Computed values

According to transition-state theory on HSE06-D3(BJ)//r2SCAN+rVV10, the reaction O-H* + Ru(EtCp)2 → O-Ru(EtCp)* + EtCpH (Ru(EtCp)2 = bis(ethylcyclopentadienyl)ruthenium) at a full inhibitor layer of pivalic acid (bound by tBuCOOH + OH* → C5H9O2* + H2O; 2.8 per nm²), less one molecule per cell, on amorphous SiO2 with 4.1 OH per nm² (1.45 nm² cell, gas at 10 Pa) (remark: not checked against measurements; one patch of a glass that a learned potential made; the separated products may be too high; the slab has a lower form; with estimated vibrations) has a log10(k_des/s⁻¹) of the gaseous product at 250 °C of 9.8. According to transition-state theory on r2SCAN+rVV10, the reaction [CHO2]* + Mo(CO)6 → [CHO2]Mo(CO)5* + CO at a full inhibitor layer of HCOOH (bound by HCOOH → CHO2* + ½ H2; 7.2 per nm²), less one molecule per cell, on Mo (110), bare (A = 1.54 nm², P = 10 Pa) (remark: not checked against measurements; with estimated vibrations) has a log10(k_des/s⁻¹) of the gaseous product at 250 °C of 2.4 and a log10 of the reactive uptake coefficient at 250 °C of -13.6. According to transition-state theory on r2SCAN+rVV10, the reaction Ru(C5H5)Et(CO)2* + H2 → RuHEt(CO)2* + CpH on amorphous Si3N4 with 4.3 NH2 and 4.3 NH per nm², carrying the product of RuCpEt(CO)2 → RuC9H10O2* (with new covalent bonds) (A = 1.16 nm², P = 10 Pa) (remark: not checked against measurements; its edge-sharing tetrahedra may be unusually reactive; one patch of a glass that a learned potential made; the reference surface relaxed to a lower form; the slab has a lower form) has a log10(k_des/s⁻¹) of the gaseous product at 250 °C of 11.4 and a log10 of the reactive uptake coefficient at 250 °C of -18.0. According to transition-state theory on r2SCAN+rVV10, the reaction C3H7O* + H2 → iPrOH + H* at a full inhibitor layer of isopropanol (bound by iPrOH → C3H7O* + ½ H2; 3.4 per nm²) on Cu (111), bare (A = 1.48 nm², P = 10 Pa) (remark: this method missed its lab check on layers' densities and losses) has a log10(k_des/s⁻¹) of the gaseous product at 250 °C of 10.9 and a log10 of the reactive uptake coefficient at 250 °C of -7.0. According to transition-state theory on HSE06-D3(BJ)//r2SCAN+rVV10, the reaction F* + HfCl4 → Cl* + HfFCl3 at a full inhibitor layer of aniline (bound by aniline → aniline*; 3.3 per nm²) on amorphous HfO2 with 6.7 × 10¹⁴ F atoms/cm² (A = 1.19 nm², P = 10 Pa) (remark: not checked against measurements; one patch of a glass that a learned potential made; the slab has a lower form; with estimated vibrations) has a log10(k_des/s⁻¹) of the gaseous product at 250 °C of 12.8. According to transition-state theory on rev-vdW-DF2//r2SCAN+rVV10, the reaction [C4H10O3P]H* + Ru(EtCp)2 → [C4H10O3P]Ru(EtCp)* + EtCpH (Ru(EtCp)2 = bis(ethylcyclopentadienyl)ruthenium) at a full inhibitor layer of butylphosphonic acid (bound by BuPO3H2 + OH* → PC4H10O3* + H2O; 4.5 per nm²) on hydroxylated monoclinic ZrO2(-111), with 4.5 bridging OH per nm² (1.33 nm² cell, gas at 10 Pa) (remark: not checked against measurements; the reference layer relaxed to a lower form; with estimated vibrations) has a log10(k_des/s⁻¹) of the gaseous product at 250 °C of 9.4.